Simulation summary

## slab of Si(100)-(2×1) with each dimer atom capped by one H and 3.4 caps per nm² subsequently exchanged for Cl, recoil ejection of Cl from the surface, kick along the outward normal to the Cl atom, which has 1 Cl-Si bond to the surface and is outermost, 1.18 nm² cell at 0 K
r2SCAN+rVV10 on r2SCAN geometries results
remark: the same calculation in r2SCAN missed its lab check on differences between elements' cohesive energies
frozen-atom removal energy (to take neutral Cl far away with every atom frozen): 4.22 eV